{"formula": "gas-phase electron-impact dissociative ionization MoO₂H₂ + e⁻ → H⁺ + MoO₂H + 2e⁻", "xc": "CCSD(T)//ωB97X-D3(BJ)", "remark": "not checked against measurements; some of this molecule's thresholds have a large triples correction", "thermodynamic threshold energy at 0 K [eV]": 16.64}
{"formula": "the gas-phase dissociative ionization e⁻ + SiH2I2 → SiHI2 + H⁺ + 2 e⁻", "xc": "CCSD(T)//ωB97X-D3(BJ)", "remark": "not checked against measurements", "thermodynamic threshold energy at 0 K [eV]": 17.29}
{"formula": "gas-phase ion-pair formation e⁻ + Hdmae → (CH3)2NCHCH2OH⁺ + H⁻ + e⁻", "case": "parent molecule: 2-dimethylaminoethanol", "xc": "B2GP-PLYP-D3(BJ)//ωB97X-D3(BJ)", "remark": "not checked against measurements", "thermodynamic threshold energy at 0 K [eV]": 8.58}
{"formula": "dissociative electron ionisation of an isolated NiCl₂ molecule into NiCl⁺, atomic chlorine and 2 outgoing electrons", "xc": "PBE0-D3(BJ)//ωB97X-D3(BJ)", "remark": "not checked against measurements", "thermodynamic threshold energy at 0 K [eV]": 12.95}
{"formula": "gas-phase electron-impact dissociative ionization C₂F₅ + e⁻ → F⁺ + C₂F₄ + 2e⁻", "case": "parent molecule: pentafluoroethyl radical", "xc": "r2SCAN-D4//ωB97X-D3(BJ)", "remark": "not checked against measurements", "thermodynamic threshold energy at 0 K [eV]": 20.86}
{"formula": "the gas-phase dissociative ionization e⁻ + MoCpH(CO) → MoH(CO) + Cp⁺ + 2 e⁻", "xc": "ωB97M-V//ωB97X-D3(BJ)", "remark": "not checked against measurements", "thermodynamic threshold energy at 0 K [eV]": 12.28}
{"formula": "ZrCl₂(NSi₂H₆)⁺ (rearranged) + Cl + 2e⁻ channel in the electron ionization of gas-phase ZrCl₃(NSi₂H₆)", "xc": "PBE0-D3(BJ)//ωB97X-D3(BJ)", "remark": "not checked against measurements", "thermodynamic threshold energy at 0 K [eV]": 11.34}
{"formula": "gas-phase dissociative ionization e⁻ + PhPO3H2 → Ph + PO(OH)2⁺ + 2 e⁻", "case": "parent molecule: phenylphosphonic acid", "xc": "ωB97M-V//ωB97X-D3(BJ)", "remark": "not checked against measurements", "thermodynamic threshold energy at 0 K [eV]": 12.41}
{"formula": "dissociative electron attachment to gas-phase NbOCl yielding NbO⁻ + Cl", "xc": "PBE0-D3(BJ)//ωB97X-D3(BJ)", "remark": "not checked against measurements", "thermodynamic threshold energy at 0 K [eV]": 3.48}
{"formula": "gas-phase ion-pair formation e⁻ + Ta(NtBu)(OH)2 → Ta(OH)2⁻ + NtBu⁺ (rearranged) + e⁻", "xc": "PBE0-D3(BJ)//ωB97X-D3(BJ)", "remark": "not checked against measurements", "thermodynamic threshold energy at 0 K [eV]": 11.22}
{"formula": "dissociative electron ionisation of an isolated IF₄ molecule into IF₃⁺, atomic fluorine and 2 outgoing electrons", "xc": "r2SCAN-D4//ωB97X-D3(BJ)", "remark": "not checked against measurements", "thermodynamic threshold energy at 0 K [eV]": 13.09}
{"formula": "the gas-phase dissociative ionization e⁻ + GaMe2(SMe) → GaMe2⁺ + SMe + 2 e⁻", "xc": "ωB97M-V//ωB97X-D3(BJ)", "remark": "not checked against measurements", "thermodynamic threshold energy at 0 K [eV]": 9.44}
{"formula": "gas-phase ion-pair formation e⁻ + Rh(Me-amd)(CO)2 → Rh(CO)2⁺ + Me-amd⁻ + e⁻", "case": "Me-amd: N,N'-dimethylacetamidinato", "xc": "B2GP-PLYP-D3(BJ)//ωB97X-D3(BJ)", "remark": "not checked against measurements; a ground state's spin is unsure", "thermodynamic threshold energy at 0 K [eV]": 10.35}
{"formula": "formation of the MnBr⁺/O⁻ ion pair in electron collisions with free MnOBr molecules", "xc": "r2SCAN-D4//ωB97X-D3(BJ)", "remark": "not checked against measurements", "thermodynamic threshold energy at 0 K [eV]": 10.57}
{"formula": "dissociative electron attachment to gas-phase YOCl yielding YO⁻ + Cl", "xc": "B2GP-PLYP-D3(BJ)//ωB97X-D3(BJ)", "remark": "not checked against measurements", "thermodynamic threshold energy at 0 K [eV]": 3.42}
{"formula": "the gas-phase dissociative ionization e⁻ + GaF2(NH2) → GaF(NH2) + F⁺ + 2 e⁻", "xc": "CCSD(T)//ωB97X-D3(BJ)", "remark": "not checked against measurements", "thermodynamic threshold energy at 0 K [eV]": 22.84}
{"formula": "gas-phase ion-pair formation e⁻ + WCp2H2 → WCp2H⁺ + H⁻ + e⁻", "xc": "B2GP-PLYP-D3(BJ)//ωB97X-D3(BJ)", "remark": "not checked against measurements", "thermodynamic threshold energy at 0 K [eV]": 8.61}
{"formula": "gas-phase ion-pair formation e⁻ + IrCp(PMe3) → Ir(PMe3)⁺ + Cp⁻ + e⁻", "xc": "B2GP-PLYP-D3(BJ)//ωB97X-D3(BJ)", "remark": "not checked against measurements", "thermodynamic threshold energy at 0 K [eV]": 8.14}
{"formula": "dissociative electron attachment to gas-phase CF₃CN forming CN⁻ and CF₃", "case": "parent molecule: trifluoroacetonitrile", "xc": "r2SCAN-D4//ωB97X-D3(BJ)", "remark": "not checked against measurements", "thermodynamic threshold energy at 0 K [eV]": 0.84}
{"formula": "the gas-phase dissociative ionization e⁻ + Ta(NtBu) → Ta⁺ + NtBu + 2 e⁻", "xc": "CCSD(T)//ωB97X-D3(BJ)", "remark": "not checked against measurements; a large triples correction; an atom's spin-orbit lowering may be too small", "thermodynamic threshold energy at 0 K [eV]": 13.55}
{"formula": "the gas-phase dissociative ionization e⁻ + TaEtCl4 → TaEtCl3 + Cl⁺ + 2 e⁻", "xc": "ωB97M-V//ωB97X-D3(BJ)", "remark": "not checked against measurements", "thermodynamic threshold energy at 0 K [eV]": 16.77}
{"formula": "the gas-phase dissociative electron attachment e⁻ + EtNH2 → NH2CH2CH2 + H⁻", "case": "parent molecule: ethylamine", "xc": "r2SCAN-D4//ωB97X-D3(BJ)", "remark": "not checked against measurements", "thermodynamic threshold energy at 0 K [eV]": 3.40}
{"formula": "formation of the MoF₄(NH₂)⁺/F⁻ ion pair in electron collisions with free MoF₅(NH₂) molecules", "xc": "PBE0-D3(BJ)//ωB97X-D3(BJ)", "remark": "not checked against measurements", "thermodynamic threshold energy at 0 K [eV]": 9.31}
{"formula": "dissociative electron attachment to gas-phase CoF₂Cl yielding CoFCl⁻ + F", "xc": "CCSD(T)//ωB97X-D3(BJ)", "remark": "not checked against measurements; spin-contaminated", "thermodynamic threshold energy at 0 K [eV]": 0.84}